{"formula": "orthorhombic Mn2SiB2", "sg": "Cmmm", "xc": "DFT-r2SCAN", "net magnetization [Bohr magnetons per atom]": 0.0}
{"formula": "hexagonal ordered Cs0.5Rb0.5O", "sg": "P-62m", "xc": "r2SCAN+rVV10", "net magnetization [Bohr magnetons per atom]": 0.0}
{"formula": "hexagonal Nb2Zn3Al", "sg": "P63/mmc", "xc": "DFT-r2SCAN", "net magnetization [Bohr magnetons per atom]": 0.0}
{"formula": "cubic NaAc3Se4", "sg": "Pm-3m", "xc": "r2SCAN+rVV10", "net magnetization [Bohr magnetons per atom]": 0.0}